- non-crystalline InGaZnO4, O atom (bonded to 2 In, 1 Ga and 1 Zn; 3.81 Å from the defect) at interstitial H (charge -1; as a hydroxyl; nearest metals Ga at 2.3 Å, Ga at 2.4 Å, Ga at 2.7 Å, Zn at 2.7 Å and Zn at 2.7 Å): r²SCAN (remark: such values missed their lab check; a learned potential made the glass; the structure isn't a minimum in HSE06; it may ionize in a larger cell; metals trap two of the electrons, and in HSE06 such forms are almost never as stable as charge +1; includes a lasting rearrangement of the glass) ¹⁷O NMR quadrupolar coupling parameter C_Q -3.14 MHz, asymmetry parameter η of the electric field gradient tensor 0.26